RhIrP [F$\bar{4}$3m]; r2SCAN meta-GGA; 300 K resistivity of 8-nm-wide square nanowires calculated with the r²SCAN functional 14.2 μΩ cm
CdIn$_{4}$I$_{6}$ [P4/mnc]; r2SCAN+rVV10; mass density 5.66 g/cm³; decomposition energy (negative if stable) 3 meV/atom; cohesive energy E$_{c}$ 2.45 eV per atom